Simulation summary

r2SCAN predicts that PdPt (C2/m) has an average of the 12 shortest interatomic distances from the Pt site of 2.771 angstrom.